Simulation summary

Formula; Space group; Case; Theory; Atomic volume [Å³/atom]
ordered Cd0.75Hg0.25Te; R3m; uniaxial [1-100] strain of +2.25%; Stillinger-Weber (force field); 34.2
Ga2AgZr; P4/mmm; at 3 gigapascals; r²SCAN; 17.1
LaYSbBi; Cm; -; r²SCAN; 33.4
AlCu2; Fm-3m; -; LDA; 14.2
Li6As2O6SeS; R3; -; r²SCAN; 14.5
NbTaHf2Ge2; Immm; -; HSE06; 18.2
Si2GeSSe5; P3m1; -; LDA; 20.5
RuTe5; Cmmm; at 1.5 gigapascals; rVV10; 28.9